First-principles data

CuK2Cl3F (space group Amm2, no. 38) | r2SCAN+rVV10 | current spin polarization along the optimal direction: 0.0 % | max. AM spin splitting: 0.00 eV | mean altermagnetic spin-splitting energy ⟨ΔE⟩: 0.000 eV
MnSbO4 (space group P21/c, no. 14) | r2SCAN+U | current spin polarization along the optimal direction: 0.0 % | max. AM spin splitting: 0.00 eV | mean altermagnetic spin-splitting energy ⟨ΔE⟩: 0.000 eV | energy of the lowest non-altermagnetic order relative to the lowest altermagnetic order: -27.0 meV per magnetic atom
Ni2SiO4 spinel | r2SCAN+U | current spin polarization along the optimal direction: 0.0 % | max. AM spin splitting: 0.00 eV | mean altermagnetic spin-splitting energy ⟨ΔE⟩: 0.000 eV | energy of the lowest non-altermagnetic order relative to the lowest altermagnetic order: -10.6 meV per magnetic atom
Mn3SeS2 (space group Imm2, no. 44) | r2SCAN meta-GGA | current spin polarization along the optimal direction: 0.0 % | max. AM spin splitting: 0.00 eV | mean altermagnetic spin-splitting energy ⟨ΔE⟩: 0.000 eV
CuMnBr4 (space group P-42c) | r2SCAN+rVV10 | current spin polarization along the optimal direction: 0.0 % | max. AM spin splitting: 0.00 eV | mean altermagnetic spin-splitting energy ⟨ΔE⟩: 0.000 eV | energy of the lowest non-altermagnetic order relative to the lowest altermagnetic order: -4.4 meV per magnetic atom
VCaOS2 (space group P-1, no. 2) | r2SCAN meta-GGA | current spin polarization along the optimal direction: 0.0 % | max. AM spin splitting: 0.00 eV | mean altermagnetic spin-splitting energy ⟨ΔE⟩: 0.000 eV
K4VBr6 (space group Im-3m) | r2SCAN+U+rVV10 | current spin polarization along the optimal direction: 0.0 % | max. AM spin splitting: 0.00 eV | mean altermagnetic spin-splitting energy ⟨ΔE⟩: 0.000 eV
rutile MoO2 | r2SCAN+U | current spin polarization along the optimal direction: 0.0 % | max. AM spin splitting: 0.00 eV | mean altermagnetic spin-splitting energy ⟨ΔE⟩: 0.000 eV | energy of the lowest non-altermagnetic order relative to the lowest altermagnetic order: -166.9 meV per magnetic atom
MnLiF4 (space group P21/c, no. 14) | r2SCAN+U | current spin polarization along the optimal direction: 0.0 % | max. AM spin splitting: 0.00 eV | mean altermagnetic spin-splitting energy ⟨ΔE⟩: 0.000 eV | energy of the lowest non-altermagnetic order relative to the lowest altermagnetic order: -2.0 meV per magnetic atom
Co2ZnO3 (space group Cmc21, no. 36) | r2SCAN+U | current spin polarization along the optimal direction: 0.0 % | max. AM spin splitting: 0.00 eV | mean altermagnetic spin-splitting energy ⟨ΔE⟩: 0.000 eV | energy of the lowest non-altermagnetic order relative to the lowest altermagnetic order: -0.2 meV per magnetic atom
MnSnO3(OH) (space group Cc) | r2SCAN+rVV10 | current spin polarization along the optimal direction: 0.0 % | max. AM spin splitting: 0.00 eV | mean altermagnetic spin-splitting energy ⟨ΔE⟩: 0.000 eV | energy of the lowest non-altermagnetic order relative to the lowest altermagnetic order: -1.2 meV per magnetic atom
Cs2MnSe2 (space group Ibam) | r2SCAN+rVV10 | current spin polarization along the optimal direction: 0.0 % | max. AM spin splitting: 0.00 eV | mean altermagnetic spin-splitting energy ⟨ΔE⟩: 0.000 eV
Sn2CrBa3O9 (space group C2/m, no. 12) | r2SCAN+U | current spin polarization along the optimal direction: 0.0 % | max. AM spin splitting: 0.00 eV | mean altermagnetic spin-splitting energy ⟨ΔE⟩: 0.000 eV
vacancy-ordered double perovskite Cs2WCl6 (space group Fm-3m) | r2SCAN+U | current spin polarization along the optimal direction: 0.0 % | max. AM spin splitting: 0.00 eV | mean altermagnetic spin-splitting energy ⟨ΔE⟩: 0.000 eV
tetragonal perovskite CrKF3 | r2SCAN meta-GGA | current spin polarization along the optimal direction: 0.0 % | max. AM spin splitting: 0.00 eV | mean altermagnetic spin-splitting energy ⟨ΔE⟩: 0.000 eV | energy of the lowest non-altermagnetic order relative to the lowest altermagnetic order: -54.3 meV per magnetic atom
ReCl5 (space group C2/c, no. 15) | r2SCAN+rVV10 | current spin polarization along the optimal direction: 0.0 % | max. AM spin splitting: 0.00 eV | mean altermagnetic spin-splitting energy ⟨ΔE⟩: 0.000 eV | energy of the lowest non-altermagnetic order relative to the lowest altermagnetic order: -10.3 meV per magnetic atom
CrF2 (space group P21/c) | r2SCAN+U | current spin polarization along the optimal direction: 0.0 % | max. AM spin splitting: 0.00 eV | mean altermagnetic spin-splitting energy ⟨ΔE⟩: 0.000 eV | energy of the lowest non-altermagnetic order relative to the lowest altermagnetic order: -4.2 meV per magnetic atom
Mo3O5 (space group C2/c, no. 15) | r2SCAN+U | current spin polarization along the optimal direction: 0.0 % | max. AM spin splitting: 0.00 eV | mean altermagnetic spin-splitting energy ⟨ΔE⟩: 0.000 eV | energy of the lowest non-altermagnetic order relative to the lowest altermagnetic order: -42.8 meV per magnetic atom
CaTi2O4 (space group Cmcm) | r2SCAN+U | current spin polarization along the optimal direction: 0.0 % | max. AM spin splitting: 0.00 eV | mean altermagnetic spin-splitting energy ⟨ΔE⟩: 0.000 eV | energy of the lowest non-altermagnetic order relative to the lowest altermagnetic order: -93.7 meV per magnetic atom
VO2 (space group Pmn21, no. 31) | r2SCAN+U | current spin polarization along the optimal direction: 0.0 % | max. AM spin splitting: 0.00 eV | mean altermagnetic spin-splitting energy ⟨ΔE⟩: 0.000 eV | energy of the lowest non-altermagnetic order relative to the lowest altermagnetic order: -30.2 meV per magnetic atom
Li3MnO4 (space group Pmn21) | r2SCAN+U | current spin polarization along the optimal direction: 0.0 % | max. AM spin splitting: 0.00 eV | mean altermagnetic spin-splitting energy ⟨ΔE⟩: 0.000 eV | energy of the lowest non-altermagnetic order relative to the lowest altermagnetic order: -1.3 meV per magnetic atom
IrK2F6 (space group P-3m1, no. 164) | r2SCAN meta-GGA | current spin polarization along the optimal direction: 0.0 % | max. AM spin splitting: 0.00 eV | mean altermagnetic spin-splitting energy ⟨ΔE⟩: 0.000 eV
tetragonal CoBaS2 | r2SCAN meta-GGA | current spin polarization along the optimal direction: 0.0 % | max. AM spin splitting: 0.00 eV | mean altermagnetic spin-splitting energy ⟨ΔE⟩: 0.000 eV
tavorite-type FeSO4F (space group C2/c, no. 15) | r2SCAN+U | current spin polarization along the optimal direction: 0.0 % | max. AM spin splitting: 0.00 eV | mean altermagnetic spin-splitting energy ⟨ΔE⟩: 0.000 eV | energy of the lowest non-altermagnetic order relative to the lowest altermagnetic order: -5.2 meV per magnetic atom
FeO (space group P-4m2, no. 115) | r2SCAN+U | current spin polarization along the optimal direction: 0.0 % | max. AM spin splitting: 0.00 eV | mean altermagnetic spin-splitting energy ⟨ΔE⟩: 0.000 eV | energy of the lowest non-altermagnetic order relative to the lowest altermagnetic order: -8.2 meV per magnetic atom
TaMnO3F (space group Cc, no. 9) | r2SCAN+U | current spin polarization along the optimal direction: 0.0 % | max. AM spin splitting: 0.00 eV | mean altermagnetic spin-splitting energy ⟨ΔE⟩: 0.000 eV | energy of the lowest non-altermagnetic order relative to the lowest altermagnetic order: -0.5 meV per magnetic atom
BaGd2NiO5 (space group Immm) | r2SCAN+U | current spin polarization along the optimal direction: 0.0 % | max. AM spin splitting: 0.00 eV | mean altermagnetic spin-splitting energy ⟨ΔE⟩: 0.000 eV
NiAg2F6 (space group P21/c, no. 14) | r2SCAN meta-GGA | current spin polarization along the optimal direction: 0.0 % | max. AM spin splitting: 0.00 eV | mean altermagnetic spin-splitting energy ⟨ΔE⟩: 0.000 eV | energy of the lowest non-altermagnetic order relative to the lowest altermagnetic order: -9.0 meV per magnetic atom
OsLi2O4 (space group P-421m, no. 113) | r2SCAN meta-GGA | current spin polarization along the optimal direction: 0.0 % | max. AM spin splitting: 0.00 eV | mean altermagnetic spin-splitting energy ⟨ΔE⟩: 0.000 eV | energy of the lowest non-altermagnetic order relative to the lowest altermagnetic order: 0.0 meV per magnetic atom
K2Co3V2O10H2 (space group C2/m, no. 12) | r2SCAN+U | current spin polarization along the optimal direction: 0.0 % | max. AM spin splitting: 0.00 eV | mean altermagnetic spin-splitting energy ⟨ΔE⟩: 0.000 eV
VOBr (space group Pmmn, no. 59) | r2SCAN+U | current spin polarization along the optimal direction: 0.0 % | max. AM spin splitting: 0.00 eV | mean altermagnetic spin-splitting energy ⟨ΔE⟩: 0.000 eV
VCsI3 (space group P63/mmc, no. 194) | r2SCAN+rVV10 | current spin polarization along the optimal direction: 0.0 % | max. AM spin splitting: 0.00 eV | mean altermagnetic spin-splitting energy ⟨ΔE⟩: 0.000 eV | energy of the lowest non-altermagnetic order relative to the lowest altermagnetic order: -1.4 meV per magnetic atom